Within r²SCAN, Al4BP5 (R3m) is found to have a ΔHf of -0.5 eV per atom.
Within r2SCAN+SOC, orthorhombic TiCuGa₂ (Cmcm) is found to have a ΔHf of -0.3 eV per atom.
Within PBEsol, In2GaAlAs4 (R3m) is found to have a ΔHf of -0.3 eV per atom.
Within r²SCAN, Hf2Rh4NiPd (Cmmm) (remark: doubtful: it includes the strain energy of another functional's geometry) is found to have a ΔHf of -0.8 eV per atom.
orthorhombic FeCoPtNi₅ (Pmm2) was studied in AM05 (remark: doubtful: it includes the strain energy of another functional's geometry), where its ΔHf equals -0.1 eV per atom.
tetragonal In₂SbAs (P4̄m2) was studied in PBEsol+D3(BJ) (remark: doubtful: it includes the strain energy of another functional's geometry), where its ΔHf equals 0.0 eV per atom.
Within PET-MAD-S 1.6 (machine-learned potential), AlB2-type U₂Ti is found to have a ΔHf of 0.0 eV per atom.
cubic Cs₂RbAgF₆ (Fm3̄m) was studied in r²SCAN, where its ΔHf equals -2.3 eV per atom.
trigonal LiAlW₂O₈ (P3̄m1) was studied in PBEsol, where its ΔHf equals -2.3 eV per atom.
Within PBEsol, monoclinic Al₂Ge₂O₇ (C2/c) is found to have a ΔHf of -2.3 eV per atom.
trigonal CsLiIrCl₆ (P312) was studied in LDA (remark: doubtful: it includes the strain energy of another functional's geometry), where its ΔHf equals -1.4 eV per atom.
Within r2SCAN+rVV10, monoclinic Zr₂SSe₃ (Pm) is found to have a ΔHf of -1.6 eV per atom.
Within PBEsol, rhombohedral TiTlBr₆ (R3̄) is found to have a ΔHf of -1.1 eV per atom.
Within TPSS, VWAl (P3m1) is found to have a ΔHf of -0.1 eV per atom.
monoclinic Hf₂W (C2/m) was studied in HSE06, where its ΔHf equals 0.1 eV per atom.
tetragonal PdSn₅Sb₄ (I4/mmm) was studied in r²SCAN, where its ΔHf equals 0.0 eV per atom.
hexagonal Cu₃Bi (P6₃/mmc) was studied in PET-OMAD-S (machine-learned potential), where its ΔHf equals 0.1 eV per atom.
trigonal CsGeSbI₆ (P312) was studied in MACE-MPA-0 (machine-learned potential), where its ΔHf equals -0.8 eV per atom.
triclinic C₆H₁₀Cl₄N₄Sn (P1̄) was studied in rVV10, where its ΔHf equals -0.3 eV per atom.
cubic Sr₃SiS (Pm3̄m) was studied in r²SCAN, where its ΔHf equals -0.9 eV per atom.
trigonal MoW₃Se₇Te (P3m1) was studied in LDA (remark: doubtful: it includes the strain energy of another functional's geometry), where its ΔHf equals -0.6 eV per atom.
monoclinic C₁₈H₁₀Cl₂N₂ (P2₁/c) was studied in r2SCAN+D3(BJ), where its ΔHf equals -0.1 eV per atom.
RbCl3 (R-3m) was studied in PBEsol, where its ΔHf equals -1.1 eV per atom.
Within PBEsol, monoclinic LiTi₂PbO₆ (C2/c) is found to have a ΔHf of -2.4 eV per atom.